Formula & Case & Method & Remark & Result \\
\hline
largely disordered NbSc/a-HfSiO$_4$ gate stack, with 4.5 O/nm² at the interface & - & r2SCAN with HSE06 band edges & a learned potential made the glass; doubtful & p-type SBH 4.976 eV \\
In$_{0.25}$Al$_{0.5625}$Ga$_{0.1875}$Sb–CdS$_{0.125}$Se$_{0.25}$Te$_{0.625}$ heterointerface on MgSe$_{0.5}$Te$_{0.5}$(110) & - & HSE06+SOC & this method failed a lab check: barrier for electrons & conduction band offset E$_c$(second layer) − E$_c$(first layer) -0.729 eV \\
Sb in place of Ge or Si at the interface of Si0.5Ge0.5 on Si(001) & 1.69×10¹⁴ per cm² & r²SCAN & the alloy is an ordered stand-in & energy change on moving the impurity from the main interface site to a substitutional site in the silicon interior -0.01 eV; substitutional dopant energy in the sixth silicon atomic layer from the interface, referenced to the primary interface site 0.00 eV; energy change on moving the impurity from the main interface site to a substitutional site in the third atomic layer of Si 0.00 eV; energy change on moving the impurity from the main interface site to a substitutional site in the second atomic layer of Si 0.02 eV; ΔE vs. main interface site (Si site, atomic layer 1 of Si) 0.01 eV; site energy when replacing germanium in the second atomic layer of Si$_{0.5}$Ge$_{0.5}$, with the main interface site taken as zero 0.02 eV \\
P6/mmm NbAu2(10-10) on R-3m PdCoO2(01-12) & - & r2SCAN+rVV10 & - & separation work 3.77 J m-2; shortest interatomic distance across the interface 1.93 Å; contact potential -1.07 eV \\
PtSTe on ZrSSe & - & r2SCAN+rVV10 & unreliable, as it has next to no gap & E$_b$ 15.01 meV Å⁻²; vertical distance between the layers 3.597 Å; interfacial dipole step ΔV -0.299 eV \\
YSi on Si(111), with segregated Sb & - & r²SCAN & - & energy per unit interface area 0.83 J m-2 \\
NbIr$_3$(100)/AlInAs$_2$(001) [zincblende (100)] interface & - & r2SCAN+rVV10 & - & shortest interatomic distance across the interface 2.45 Å; interface dipole barrier 0.91 eV \\
interface between TaSi$_2$ and ZnO(000$\bar{1}$) & - & r²SCAN & - & energy per unit interface area -0.02 J m-2 \\